First-principles data

Within mTASK, Cs₂H₅In (P4/mmm) (+2% strain along [110], no Poisson relaxation) (remark: doubtful: the differences between the cells may be largely numerical noise or rounding) is found to have a reciprocal of the direction-averaged inverse hole effective mass of 1.493 m_0.